DFT results

HfO2(-111) (monoclinic, clean surface), one impact of a neutral 25 eV Ar atom, tilted 30° from normal incidence, impact parameter 1.97 Å relative to O 1.0 Å under the top and 0.48 Å relative to Hf 1.5 Å under the top, 0 K, at the instant of greatest force acting on the projectile; r2SCAN molecular dynamics (remark: one trajectory, not a mean); instantaneous force on the projectile: 62.8 eV/Å; projectile distance to the closest hafnium atom: 1.62 Å; projectile depth coordinate measured from the host's highest atom (positive into the solid): -0.08 Å; projectile KE: 4.97 eV